Calculated properties

Within PBEsol, Pb(Mo) (next to 4 Mo and 4 W) in monoclinic WMo2 (C2/m) (1 in 24) is found to have a ΔE_sub of 2.76 eV. Within PBEsol, Co4HfZrSi4 (C2/m) is found to have a near-Fermi-level density of states (DOS, window half-width ≈ 0.2 eV) of 0.511 states/eV per atom. Within r2SCAN+D3(BJ)-ATM+SOC, P(S) in 2H-MoS2 (under +0.75% of biaxial strain in the (0001) plane, 1 in 16) is found to have a ΔE_sub of 1.88 eV. Hf3ZrN4 (P4/mmm) was studied in r2SCAN, where its unit-cell parameter a equals 3.201 Å and its c lattice constant equals 9.075 Å. Ga(Si) (site 1 of 2) in monoclinic GeSi3O8 (C2) (1 in 12) was studied in r2SCAN, where its ΔE_sub equals 6.23 eV. Within PET-OMat-S (machine-learned potential), monoclinic PdRuIrNiSi8 (P2/m) is found to have a formation energy of -0.35 eV per atom. A (100) thin film of KAlF4 (about 7 Å thick (on the ordered crystal's own axes), with Cl for the outermost F) was studied in PBE, where its ionization potential (IP) equals 7.79 eV. Within PBE, L12 PtNi3 is found to have a cell volume per atom of 12.2 A^3/atom.